amorphous indium-zinc oxide (1:5 In:Zn), Zn atom (bonded to 4 O at 1.95 to 2.06 Å), quenched sample no. 5, free of defects
functional: LAK on r2SCAN geometries
remark: such values missed their lab check; a learned potential made the glass
⁶⁷Zn NQCC (C_Q): 18.2 MHz

amorphous In-Ga-Zn-O (In:Ga:Zn = 5:1:6), Zn atom (bonded to 4 O at 1.89 to 2.07 Å), quenched sample no. 7, free of defects
functional: r2SCAN with semicore states
remark: such values missed their lab check; a learned potential made the glass
⁶⁷Zn NQCC (C_Q): -18.1 MHz

amorphous Ga-Zn oxide (Ga:Zn = 1:2), Zn atom (bonded to 4 O; 2.59 Å from the defect) at interstitial H (charge +1; as a hydroxyl; nearest metals Zn at 2.4 Å, Zn at 2.5 Å, Zn at 2.6 Å, Zn at 3.2 Å and Zn at 3.2 Å)
functional: LAK on r2SCAN geometries
remark: such values missed their lab check; a learned potential made the glass
⁶⁷Zn NQCC (C_Q): 24.8 MHz

amorphous In-Zn oxide (In:Zn = 1:1), Zn atom (bonded to 4 O at 1.93 to 2.04 Å), defect-free, quenched sample 7
functional: r2SCAN with semicore states
remark: such values missed their lab check; a learned potential made the glass
⁶⁷Zn NQCC (C_Q): 11.3 MHz

amorphous indium-zinc oxide (1:2 In:Zn), Zn atom (neighbours O at 1.93, 1.99, 2.15 and 2.38 Å; H at 1.68 Å; nearest metal Zn at 2.62 Å; 1.68 Å from the defect) at an O vacancy holding two H (charge 0; as two H on metals; the missing O was bonded to 2 In and 2 Zn; nearest metals In at 2.1 Å, Zn at 2.2 Å, Zn at 2.4 Å, In at 2.8 Å and Zn at 3.0 Å)
functional: LAK on r2SCAN geometries
remark: such values missed their lab check; a learned potential made the glass; includes a lasting rearrangement of the glass
⁶⁷Zn NQCC (C_Q): -19.8 MHz
quadrupolar asymmetry parameter ηQ: 0.43

amorphous In-Ga-Zn oxide (In:Ga:Zn = 1:3:6), Zn atom (bonded to 4 O; 2.85 Å from the defect) at interstitial H (charge +1; as a hydroxyl; nearest metals Zn at 2.3 Å, Zn at 2.4 Å, Zn at 2.5 Å, Ga at 2.8 Å and Zn at 2.8 Å)
functional: HSE06 on r2SCAN geometries
remark: such values missed their lab check; a learned potential made the glass; the sign means little, as η is near 1
⁶⁷Zn NQCC (C_Q): -24.4 MHz

amorphous gallium-zinc oxide (1:1 Ga:Zn), Zn atom (bonded to 4 O; 3.28 Å from the defect) at an O vacancy with one H 3.9 Å away (charge -1; as H on metal; the missing O was bonded to 3 Ga; the metals nearest to the vacant site are Ga at 1.3 Å, Ga at 1.5 Å, Zn at 1.8 Å, Zn at 3.2 Å and Zn at 3.3 Å)
functional: HSE06 on r2SCAN geometries
remark: such values missed their lab check; a learned potential made the glass; metals trap two of the electrons
⁶⁷Zn NQCC (C_Q): 25.0 MHz

amorphous In-Ga-Zn-O (In:Ga:Zn = 1:4:1), Zn atom (bonded to 4 O at 1.96 to 2.00 Å) (the higher in coupling of 2 such), quenched sample no. 3, free of defects
functional: LAK on r2SCAN geometries
remark: such values missed their lab check; a learned potential made the glass
⁶⁷Zn NQCC (C_Q): 19.0 MHz

amorphous In-Ga-Zn-O (In:Ga:Zn = 1:2:1), Zn atom (bonded to 4 O; 3.92 Å from the defect) at an O vacancy (charge 0; the missing O was bonded to 2 In and 1 Ga; nearest metals Zn at 1.5 Å, Ga at 1.8 Å, In at 2.2 Å, In at 2.4 Å and In at 3.7 Å)
functional: HSE06 on r2SCAN geometries
remark: such values missed their lab check; a learned potential made the glass
⁶⁷Zn NQCC (C_Q): 17.5 MHz

amorphous In-Ga-Zn-O (In:Ga:Zn = 1:1:4), Zn atom (bonded to 4 O; 3.58 Å from the defect) at interstitial H (charge -1; as a hydroxyl; nearest metals Zn at 2.5 Å, Zn at 2.7 Å, Zn at 2.8 Å, Zn at 2.8 Å and Ga at 3.0 Å)
functional: HSE06 on r2SCAN geometries
remark: such values missed their lab check; a learned potential made the glass; metals trap two of the electrons, and in HSE06 such forms are almost never as stable as charge +1
⁶⁷Zn NQCC (C_Q): 23.7 MHz

amorphous gallium-zinc oxide (1:5 Ga:Zn), Zn atom (bonded to 4 O at 1.90 to 2.03 Å), quenched sample no. 5, free of defects
functional: LAK on r2SCAN geometries
remark: such values missed their lab check; a learned potential made the glass; the sign means little, as η is near 1
⁶⁷Zn NQCC (C_Q): 18.3 MHz

amorphous indium-zinc oxide (2:1 In:Zn), Zn atom (bonded to 4 O; 3.83 Å from the defect) at interstitial H (charge -1; as a hydroxyl; nearest metals Zn at 2.5 Å, Zn at 2.6 Å, Zn at 2.6 Å, In at 2.7 Å and In at 2.8 Å)
functional: HSE06 on r2SCAN geometries
remark: such values missed their lab check; a learned potential made the glass; it may ionize in a larger cell; metals trap two of the electrons, and in HSE06 such forms are almost never as stable as charge +1
⁶⁷Zn NQCC (C_Q): 26.4 MHz

amorphous indium-zinc oxide (1:3 In:Zn), Zn atom (bonded to 4 O; 3.91 Å from the defect) at interstitial H (charge +1; as a hydroxyl; nearest metals Zn at 2.3 Å, Zn at 2.4 Å, In at 2.7 Å, Zn at 2.9 Å and Zn at 3.2 Å)
functional: HSE06 on r2SCAN geometries
remark: such values missed their lab check; a learned potential made the glass; includes a lasting rearrangement of the glass
⁶⁷Zn NQCC (C_Q): 17.3 MHz

amorphous In-Ga-Zn-O (In:Ga:Zn = 2:1:3), Zn atom (bonded to 5 O at 1.88 to 2.32 Å), quenched sample no. 6, free of defects
functional: r2SCAN with semicore states
remark: such values missed their lab check; a learned potential made the glass
⁶⁷Zn NQCC (C_Q): -30.9 MHz

amorphous indium-zinc oxide (5:1 In:Zn), Zn atom (bonded to 3 O; to 4 O without the defect; 1.59 Å from the defect) (the lower in coupling of 2 such) at an O vacancy (charge 0; the missing O was bonded to 1 In and 2 Zn; nearest metals Zn at 1.6 Å, Zn at 1.6 Å, In at 1.8 Å, In at 3.1 Å and In at 3.6 Å)
functional: LAK on r2SCAN geometries
remark: such values missed their lab check; a learned potential made the glass
⁶⁷Zn NQCC (C_Q): -15.7 MHz

amorphous In-Ga-Zn-O (In:Ga:Zn = 1:3:2), Zn atom (bonded to 4 O; 2.43 Å from the defect) at interstitial H (charge -1; as a hydroxyl; nearest metals Ga at 2.3 Å, Zn at 2.4 Å, Zn at 2.7 Å, In at 2.8 Å and Ga at 2.8 Å)
functional: HSE06 on r2SCAN geometries
remark: such values missed their lab check; a learned potential made the glass; metals trap two of the electrons, and in HSE06 such forms are almost never as stable as charge +1; includes a lasting rearrangement of the glass
⁶⁷Zn NQCC (C_Q): 39.6 MHz

amorphous In-Ga-Zn oxide (In:Ga:Zn = 3:1:1), Zn atom (bonded to 4 O at 2.00 to 2.08 Å), defect-free, quenched sample 7
functional: LAK on r2SCAN geometries
remark: such values missed their lab check; a learned potential made the glass
⁶⁷Zn NQCC (C_Q): 20.0 MHz